Calculated properties

When the P–F complex (P_N–F_i) in wurtzite gallium nitride (overall spin moment 1 μB when the defect charge is 0, 0 μB when it is -1) is calculated with r2SCAN meta-GGA (remark: one charge is never the lowest (negative U); from an extrapolated curve; such values missed their lab check), the Franck–Condon shift dFC in charge state 0, from the geometry of charge state -1 is 0.52 eV and the mean number of phonons emitted (Huang–Rhys factor) on relaxing in charge state 0 from the charge -1 geometry is 14.
When the C–Li complex (C_O–Li_i) in alpha-quartz silica (overall spin moment 0 μB when the defect charge is +3, 1 μB when it is +2) is calculated with r2SCAN meta-GGA (remark: the same atoms are lower as another defect; one charge is never the lowest (negative U); the pair isn't bound at some charges; an unsure charge correction; such values missed their lab check), the Franck–Condon shift dFC in charge state +3, from the geometry of charge state +2 is 1.36 eV, the mean number of phonons emitted (Huang–Rhys factor) on relaxing in charge state +3 from the charge +2 geometry is 22, the effective vibrational energy ħΩ of the charge +3 state along the +3/+2 configuration coordinate is 52 meV, the Franck–Condon shift dFC in charge state +2, from the geometry of charge state +3 is 1.44 eV, the mean number of phonons emitted (Huang–Rhys factor) on relaxing in charge state +2 from the charge +3 geometry is 22 and the effective vibrational energy ħΩ of the charge +2 state along the +3/+2 configuration coordinate is 57 meV.
We ran HSE06 hybrid DFT on the Lu–Lu complex (Lu_Hf–Lu_Hf) in baddeleyite-type hafnia (N↑ − N↓ equivalent to 0 μB at q = 0 and 1 μB at q = -1, higher-lying local minimum at q = -1) (remark: one charge is never the lowest (negative U); from an extrapolated curve; such values missed their lab check) and found that its Franck–Condon shift dFC in charge state 0, from the geometry of charge state -1 is 2.65 eV.
When the Si–O complex (Si_C–O_i) in 4H-silicon carbide (P63mc) (h configuration on the C sublattice, M(q = +2) = 0 μ_B, M(q = +1) = 1 μ_B, with the q = +1 state metastable) is calculated with HISS (remark: one charge is never the lowest (negative U); such values missed their lab check), the Franck–Condon shift dFC in charge state +2, from the geometry of charge state +1 is 1.49 eV, the mean number of phonons emitted (Huang–Rhys factor) on relaxing in charge state +2 from the charge +1 geometry is 33, the effective vibrational energy ħΩ of the charge +2 state along the +2/+1 configuration coordinate is 43 meV, the Franck–Condon shift dFC in charge state +1, from the geometry of charge state +2 is 0.96 eV, the mean number of phonons emitted (Huang–Rhys factor) on relaxing in charge state +1 from the charge +2 geometry is 25 and the effective vibrational energy ħΩ of the charge +1 state along the +2/+1 configuration coordinate is 35 meV.
We ran DD-r²SCAN on the Al–vacancy complex (Al_Ga–V_O) in beta-gallium(III) oxide (Ga site with 6 O neighbours at a mean 2.00 Å and O site with 4 Ga neighbours at a mean 2.01 Å, magnetic moment 0 μ_B at q = +2 and 1 μ_B at q = +1, metastable configuration at q = +1) (remark: one charge is never the lowest (negative U); it has rearranged away from the named sites; the pair isn't bound at some charges; such values missed their lab check) and found that its Franck–Condon shift dFC in charge state +2, from the geometry of charge state +1 is 1.22 eV, its mean number of phonons emitted (Huang–Rhys factor) on relaxing in charge state +2 from the charge +1 geometry is 35, its effective vibrational energy ħΩ of the charge +2 state along the +2/+1 configuration coordinate is 30 meV and its effective vibrational energy ħΩ of the charge +1 state along the +2/+1 configuration coordinate is 26 meV.
We ran DD-r²SCAN on the C–H complex (C_O–H_i) in ordered Hf0.5Zr0.5O2 (Pc) (at an O site coordinated by 2 Hf and 2 Zr (mean distance 2.19 Å), magnetic moment 1 μB in charge state 0 and 0 μB in charge state -1, metastable configuration in charge state 0) (remark: one charge is never the lowest (negative U); such values missed their lab check) and found that its Franck–Condon shift dFC in charge state 0, from the geometry of charge state -1 is 1.05 eV, its mean number of phonons emitted (Huang–Rhys factor) on relaxing in charge state 0 from the charge -1 geometry is 29, its effective vibrational energy ħΩ of the charge 0 state along the 0/-1 configuration coordinate is 30 meV, its Franck–Condon shift dFC in charge state -1, from the geometry of charge state 0 is 1.11 eV, its mean number of phonons emitted (Huang–Rhys factor) on relaxing in charge state -1 from the charge 0 geometry is 30 and its effective vibrational energy ħΩ of the charge -1 state along the 0/-1 configuration coordinate is 31 meV.
We ran HISS on the Mg–H complex (Mg_Al–H_i) in alpha-aluminum oxide (R-3c) (N↑ − N↓ equivalent to 1 μB at q = +1 and 0 μB at q = 0, higher-lying local minimum at q = +1) (remark: one charge is never the lowest (negative U); from an extrapolated curve; such values missed their lab check) and found that its Franck–Condon shift dFC in charge state +1, from the geometry of charge state 0 is 1.55 eV and its mean number of phonons emitted (Huang–Rhys factor) on relaxing in charge state +1 from the charge 0 geometry is 25.
When Zn at a substitutional site in cubic diamond (carbon) (overall spin moment 2 μB when the defect charge is 0, 1 μB when it is -1) is calculated with HISS (remark: the spin is unsure; such values missed their lab check), the Franck–Condon shift dFC in charge state 0, from the geometry of charge state -1 is 0.18 eV, the mean number of phonons emitted (Huang–Rhys factor) on relaxing in charge state 0 from the charge -1 geometry is 2.7, the effective vibrational energy ħΩ of the charge 0 state along the 0/-1 configuration coordinate is 68 meV, the Franck–Condon shift dFC in charge state -1, from the geometry of charge state 0 is 0.19 eV, the mean number of phonons emitted (Huang–Rhys factor) on relaxing in charge state -1 from the charge 0 geometry is 2.7 and the effective vibrational energy ħΩ of the charge -1 state along the 0/-1 configuration coordinate is 72 meV.
We ran r2SCAN meta-GGA on the As–Si complex (As_Si–Si_i) in diamond cubic silicon (Fd-3m) (N↑ − N↓ equivalent to 1 μB at q = +2 and 0 μB at q = +1, higher-lying local minimum at q = +1) (remark: one charge is never the lowest (negative U); it has rearranged away from the named sites; the pair isn't bound at some charges; such values missed their lab check) and found that its Franck–Condon shift dFC in charge state +2, from the geometry of charge state +1 is 0.27 eV, its mean number of phonons emitted (Huang–Rhys factor) on relaxing in charge state +2 from the charge +1 geometry is 14, its effective vibrational energy ħΩ of the charge +2 state along the +2/+1 configuration coordinate is 19 meV, its Franck–Condon shift dFC in charge state +1, from the geometry of charge state +2 is 0.18 eV, its mean number of phonons emitted (Huang–Rhys factor) on relaxing in charge state +1 from the charge +2 geometry is 13 and its effective vibrational energy ħΩ of the charge +1 state along the +2/+1 configuration coordinate is 14 meV.